First-principles data

When Sb on Si's site near the interface of SiO2 on Si0.75Ge0.25(001) strained to Si (1.7 Å into the amorphous SiO2 from interface 1, at a site bonded to 4 O) is calculated with HSE06 (remark: one site in one model; shallow levels aren't counted; includes a wider rearrangement of the stack), the stable charge with the Fermi level at the VBM of Si0.75Ge0.25 is 1 e and the stable charge with the Fermi level at the CBM of Si0.75Ge0.25 is -1 e.

When a Si vacancy with added H near the interface of HfO2/SiO2 on Si0.75Ge0.25(001) strained to Si (3.1 Å into the Si0.75Ge0.25 from interface 1, the upper (001) face of Si0.75Ge0.25 against SiO2) is calculated with HISS (remark: one site in one model; shallow levels aren't counted), the stable charge with the Fermi level at the VBM of Si0.75Ge0.25 is 0.00 e and the stable charge with the Fermi level at the CBM of Si0.75Ge0.25 is -1 e.

When S on Si's site near the interface of pseudomorphic Si0.75Ge0.25 on Si(001) (2.1 Å into the Si0.75Ge0.25 from interface 1, at a site bonded to 4 Si) is calculated with HSE06 (remark: one site in one model; shallow levels aren't counted), the stable charge with the Fermi level at the VBM of Si0.75Ge0.25 is 2 e and the stable charge with the Fermi level at the CBM of Si0.75Ge0.25 is 0.00 e.